Computed values

Crystal	Symmetry	Functional	Average electron effective mass [m_0]
C16H12N2O2	P2_1/c	r2SCAN+rVV10	9.30